{"compound": "PbZnSSe", "space_group": "P3m1", "method": "PBE+D3(BJ)", "lattice constant a [Å]": 3.918, "lattice constant c [Å]": 15.19, "density [g/cm³]": 6.311, "mean distance to the nearest neighbour [Å]": 2.553}
{"compound": "LaLuAl2O6", "space_group": "Imm2", "system": "-1.5% biaxial strain in the (100) plane", "method": "DFT (PBEsol)", "lattice constant a [Å]": 5.329, "lattice constant b [Å]": 7.343, "lattice constant c [Å]": 5.208, "density [g/cm³]": 7.559, "mean distance to the nearest neighbour [Å]": 1.956, "shortest distance from La to its first shell of neighbours [Å]": 2.305}
{"compound": "SnSSe", "system": "atomically thin sheet", "method": "DFT (PBEsol)", "lattice constant a [Å]": 3.726, "lattice constant b [Å]": 6.437, "mean distance to the nearest neighbour [Å]": 2.618, "height between the outermost atoms [Å]": 3.238, "shortest distance from Sn to its first shell of neighbours [Å]": 2.579, "longest distance from Sn to its first shell of neighbours [Å]": 2.692}
{"compound": "Mn5B2As", "space_group": "I4/mcm", "method": "DFT (PBE)", "lattice constant a [Å]": 5.610, "lattice constant c [Å]": 10.56}
{"compound": "alpha-cobalt metal", "space_group": "P63/mmc", "system": "-1% uniaxial strain along [0001]", "method": "DFT (PBEsol)", "lattice constant a [Å]": 2.459, "lattice constant c [Å]": 3.923, "density [g/cm³]": 9.529, "mean distance to the nearest neighbour [Å]": 2.421, "shortest distance from Co to its first shell of neighbours [Å]": 2.421, "longest distance from Co to its first shell of neighbours [Å]": 2.459, "lab value": "unstrained Co (hcp, P63/mmc): a = 2.51, c = 4.068 Å (298 K); unstrained Co (ε, hexagonal, P63/mmc): density 8800 kg/m³"}
{"compound": "Ti3GeO8", "space_group": "Pm", "system": "-1% uniaxial strain along [010]", "method": "DFT (PBEsol)", "lattice constant a [Å]": 5.780, "lattice constant b [Å]": 3.689, "lattice constant c [Å]": 8.918, "density [g/cm³]": 3.007, "mean distance to the nearest neighbour [Å]": 1.817, "shortest distance from Ge to its first shell of neighbours [Å]": 1.753}
{"compound": "PbZr3O4F6", "space_group": "Fm-3m", "system": "at 12 GPa", "method": "DFT (PBEsol)", "lattice constant a [Å]": 10.68, "density [g/cm³]": 7.184, "mean distance to the nearest neighbour [Å]": 2.139}
{"compound": "AlVC2", "space_group": "P3m1", "system": "-1% biaxial strain in the (0001) plane", "method": "DFT (PBEsol)", "lattice constant a [Å]": 3.363, "lattice constant c [Å]": 8.416, "density [g/cm³]": 4.106, "mean distance to the nearest neighbour [Å]": 1.956, "shortest distance from V to its first shell of neighbours [Å]": 1.947, "longest distance from V to its first shell of neighbours [Å]": 2.043}
{"compound": "Mg2CoO3F", "space_group": "Pnma", "method": "PBE+U", "lattice constant a [Å]": 10.11, "lattice constant b [Å]": 3.122, "lattice constant c [Å]": 10.91}
{"compound": "Ruddlesden-Popper Sr2MoO4", "system": "at 6 GPa", "method": "DFT (PBEsol)", "lattice constant a [Å]": 3.837, "lattice constant c [Å]": 12.66, "density [g/cm³]": 5.974, "mean distance to the nearest neighbour [Å]": 2.092, "shortest distance from O to its first shell of neighbours [Å]": 1.919, "longest distance from O to its first shell of neighbours [Å]": 2.082, "lab value": "Sr2MoO4 (K2MgF4 type, I4/mmm) at ambient pressure: a = 3.92, c = 12.84 Å"}
{"compound": "SnSi2O6", "space_group": "C2", "system": "-0.75% biaxial strain in the (001) plane", "method": "DFT (PBEsol)", "lattice constant a [Å]": 9.131, "lattice constant b [Å]": 4.832, "lattice constant c [Å]": 5.704, "density [g/cm³]": 3.575, "mean distance to the nearest neighbour [Å]": 1.662, "shortest distance from Si to its first shell of neighbours [Å]": 1.623}
{"compound": "GaB2N2Sb", "space_group": "Cm", "system": "at 2 GPa", "method": "rVV10", "lattice constant a [Å]": 6.793, "lattice constant b [Å]": 7.035, "lattice constant c [Å]": 4.966, "density [g/cm³]": 3.754, "mean distance to the nearest neighbour [Å]": 1.591, "shortest distance from Ga to its first shell of neighbours [Å]": 1.980}
{"compound": "PbSnSTe", "space_group": "Pmmn", "method": "DFT (PBE)", "lattice constant a [Å]": 4.361, "lattice constant b [Å]": 6.247, "lattice constant c [Å]": 8.773, "density [g/cm³]": 6.748, "mean distance to the nearest neighbour [Å]": 2.994, "shortest distance from S to its first shell of neighbours [Å]": 2.892}
{"compound": "ordered InSe0.75S0.25", "space_group": "R3m", "system": "-0.8% biaxial strain in the (0001) plane", "method": "PBE+D3(BJ)", "lattice constant a [Å]": 3.991, "lattice constant c [Å]": 49.20, "density [g/cm³]": 5.345, "mean distance to the nearest neighbour [Å]": 2.627, "shortest distance from S to its first shell of neighbours [Å]": 2.561, "longest distance from S to its first shell of neighbours [Å]": 2.561}
{"compound": "Ba3ZrTi2O9", "space_group": "P4mm", "system": "at 10 GPa", "method": "DFT (PBEsol)", "lattice constant a [Å]": 3.989, "lattice constant c [Å]": 11.88, "density [g/cm³]": 6.528, "mean distance to the nearest neighbour [Å]": 2.123, "shortest distance from O to its first shell of neighbours [Å]": 1.908, "longest distance from O to its first shell of neighbours [Å]": 2.097}
{"compound": "ordered W0.75Mo0.25O3", "space_group": "I4mm", "system": "-1% uniaxial strain along [110]", "method": "DFT-LDA", "lattice constant a [Å]": 7.478, "lattice constant c [Å]": 7.790, "density [g/cm³]": 6.401, "mean distance to the nearest neighbour [Å]": 1.821, "shortest distance from W to its first shell of neighbours [Å]": 1.755, "longest distance from W to its first shell of neighbours [Å]": 2.123}